| formula | space group | theory | lattice constant a [Å] | c-axis length [Å] | volumetric mass density [g cm⁻³] | average nearest-neighbor distance ⟨dNN⟩ [Å] |
|---|---|---|---|---|---|---|
| In2TlP3 | I-4m2 | GGA-PBE | 4.253 | 18.01 | 5.372 | 2.593 |